First-principles data

Calculations on the strontium aluminum phosphide SrAlP [Pnma] with r2SCAN meta-GGA yield a σ_abs/V for a small spherical nanoparticle in water at λ = 400–700 nm of 9.3 μm²/μm³ and a σ_abs/V for a small spherical nanoparticle in water at λ = 700–1350 nm of 4.4 μm²/μm³.
With r2SCAN meta-GGA, we obtain for ZrTa2Nb6 [C2/m] a σ_abs/V for a small spherical nanoparticle in water at λ = 400–700 nm of 15 μm²/μm³ and a σ_abs/V for a small spherical nanoparticle in water at λ = 700–1350 nm of 3.6 μm²/μm³.
With r2SCAN meta-GGA, we obtain for RaHg₅ intermetallic [P6/mmm] a σ_abs/V for a small spherical nanoparticle in water at λ = 400–700 nm of 19 μm²/μm³ and a σ_abs/V for a small spherical nanoparticle in water at λ = 700–1350 nm of 8.3 μm²/μm³.
Calculations on Y₂Mg₃Au₂ intermetallic [C2/m] with r2SCAN meta-GGA yield a σ_abs/V for a small spherical nanoparticle in water at λ = 400–700 nm of 25 μm²/μm³ and a σ_abs/V for a small spherical nanoparticle in water at λ = 700–1350 nm of 5.3 μm²/μm³.